Compound, Space group, System, Method, Remark, Result
bare TiN(100), -, "reaction Ru(EtCp)(dmpd) → Ru(EtCp)* + dmpd* (Ru(EtCp)(dmpd) = (2,4-dimethylpentadienyl)(ethylcyclopentadienyl)ruthenium) at a full inhibitor layer of pyridine (bound by pyridine → C5H4N* + ½ H2; 4.5 per nm²), 1.78 nm² cell, gas at 10 Pa", transition-state theory on optB88-vdW//r2SCAN+rVV10, "not checked against measurements; from a constrained structure, not a true saddle; its electronic state is in doubt; the final products' energy is unknown; with estimated vibrations", "log₁₀ of the net reaction rate per surface site (s⁻¹) at 150 °C, side reactions ignored -99.0; log₁₀ of the net reaction rate per surface site (s⁻¹) at 250 °C, side reactions ignored -80.4; log₁₀ of the net reaction rate per surface site (s⁻¹) at 350 °C, side reactions ignored -67.7"
gas-phase dissociative ionization e⁻ + SnMe(OH)3 → SnMe(OH)2 + OH⁺ + 2 e⁻, -, -, r2SCAN-D4//ωB97X-D3(BJ), not checked against measurements, thermochemical reaction threshold ΔE(0 K) 16.73 eV
clean Ru(0001) surface, -, "F atom (bonded to C; F-C 1.35 Å; one of 3 alike) of intact adsorbed hexafluoroacetylacetone (enol), adsorption density 0.99 nm⁻²", PBEsol ΔSCF on r2SCAN+rVV10 geometries, not checked against measurements, "core-level F 1s binding-energy shift (relative to F bonded to C in gaseous Hhfac, 1.35 Å from its heavy neighbour, after adding the adsorbate-free surface's work function) -2.13 eV"
"methylated amorphous SiO2 (a model of SiOCH), with 2.8 Si-CH3 and 1.4 OH per nm²", -, "reaction O-H* + Ru(PhEt)(Et-chd) → O-Ru(PhEt)(Et-chd·H)* (Ru(PhEt)(Et-chd) = (1-ethyl-1,4-cyclohexadiene)(ethylbenzene)ruthenium) at a full inhibitor layer of acetic acid (bound by AcOH + OH* → C2H3O2* + H2O; 0.7 per nm²), 1.45 nm² cell, gas at 10 Pa", transition-state theory on rev-vdW-DF2//r2SCAN+rVV10, "not checked against measurements; crowded by its periodic images; one patch of a glass that a learned potential made; the product can fall back, so it assumes a further step that takes 1 s; the slab may have a lower form; with estimated vibrations", "log₁₀ of the net reaction rate per surface site (s⁻¹) at 150 °C, side reactions ignored -21.1; log₁₀ of the net reaction rate per surface site (s⁻¹) at 250 °C, side reactions ignored -20.2; log₁₀ of the net reaction rate per surface site (s⁻¹) at 350 °C, side reactions ignored -19.5"
gaseous toluene, -, "C atom (bonded to H and 2 C; the highest in binding energy of 3 such; one of 2 alike), isolated molecular species", r2SCAN+rVV10, -, C-H bond distance 1.08 Å; C–C bond length 1.39 Å
regular Al-O bond near the interface of Al2O3 on GaN(0001), -, "1.6 Å into the amorphous Al2O3 from interface 1, the Ga face, (0001), of GaN against Al2O3, total charge 0, reaction: among the atoms of Al-O + HF, a step that breaks O-Al, Al-O and O-Al and forms Ga-O, O-Al, O-Al, O-Al, Al-O and Al-F", HSE06, one path at one site in one model; a more direct path may be much lower; not checked against measurements, ΔE‡ (forward) 0.98 eV; backward barrier 1.24 eV
unimolecular decomposition of MnOCl2(g) to MnCl2(g) and O(g), -, -, r2SCAN-D4//ωB97X-D3(BJ), not checked against measurements, D_0 3.29 eV
helium–germanium neutral-atom pair in isolation, -, "lowest potential curve found, separated-atom asymptote set to zero", scalar-relativistic ωB97M-V, not checked against measurements, pair potential V(r) at r = 0.3 Å 537.6 eV; pair potential V(r) at r = 0.35 Å 369.8 eV; pair potential V(r) at r = 0.4 Å 266.1 eV; pair potential V(r) at r = 0.45 Å 198.2 eV; pair potential V(r) at r = 0.5 Å 151.1 eV; pair potential V(r) at r = 0.6 Å 90.34 eV
amorphous In-Ga-Zn oxide (In:Ga:Zn = 1:1:2), -, "O atom (neighbours Zn at 1.83 Å (which has 3 O), Ga at 1.85 Å (4 O), Zn at 1.95 Å (5 O); 3.48 Å from the defect) at an O vacancy (charge +2; the missing O was bonded to 1 Ga and 2 Zn; nearest metals Zn at 2.4 Å, Zn at 2.5 Å, Ga at 3.0 Å, Zn at 3.6 Å and Zn at 3.6 Å), 1 eV broadening, energy scale calibrated to ZnO's measured peak", LAK with a full core hole on r2SCAN geometries, such values missed their lab check; a learned potential made the glass, X-ray absorption onset E_onset at the O K edge (0.25 Mb criterion) 531.74 eV; O K-edge absorption centroid position in the 528–548 eV window 538.82 eV; O K-edge XANES peak energy (peak 1 of 4) 534.3 eV; energy of the 2nd of 4 maxima in the oxygen K-edge X-ray absorption spectrum 535.8 eV; O K-edge XANES peak position (peak 3 of 4) 545.1 eV; O K-edge XAS peak position (4th of 4 peaks) 547.3 eV
"slab model of the antipolar orthorhombic Pbca ZrO2 (100) surface (free-standing, 6 cation layers)", -, "hkl in the 10.1 × 5.3 × 5.1 Å cell setting, 2 H2O/27 Å² adsorbed on each face", r2SCAN on r2SCAN+rVV10 geometries, not checked against measurements, ΔE vs. bulk m-phase (P21/c) and free H2O at 0 K 2.0 meV per cation; energy of the parent bulk crystal relative to the bulk monoclinic (P21/c) phase 39.8 meV per cation
CoAl(110) slab with one W atom substituted at the Al site 2.1 Å below its Al/Co-terminated surface, -, -, rev-vdW-DF2, this method missed its lab check on pure metals, formation energy of substitutional W on the Al site (referenced to the elemental solids) 0.94 eV; ΔE_seg (this site minus the equivalent site at 4.1 Å depth) -0.57 eV
Ti, P63/mmc, "B trapped at a vacancy, B next to 12 Ti", r2SCAN, "rough, from a coarse k-mesh", relaxation volume -12.9 Å3